Compound  Space group  System  Theory  Remark  Result
Co6N  P-31m  -  RPA@PBEsol  doubtful: it includes the strain energy of another functional's geometry  formation energy 0.1 eV per atom
PtCa8  Fm-3m  -  TPSS  doubtful  density of states within about 0.2 eV of the Fermi level 0.938 states/eV per atom
MnBiO4  I41/amd  spins up-up-down-down  r2SCAN0  -  magnetic moment 0.0 μB per atom
CrMo2Zr2C5  R3m  +1% axial strain in the [0001] direction  SevenNet-l3i5 (machine-learned potential)  -  volume 11 Å³ per atom
Cd2Pb2SeTe3  Pmm2  -  r²SCAN  -  formation energy -0.5 eV per atom
Ga3AlN3P  R3m  -1.5% biaxial strain in the (0001) plane  MS2  -  calculated band gap 0.2 eV
MoLaO4  I4_1/amd  -  HSE  doubtful: it includes the strain energy of another functional's geometry  formation energy -2.7 eV per atom
LaCrCl2F4  I4/mmm  spins alternating (001) planes  PBEsol+U  -  magnetic moment 0.0 μB per atom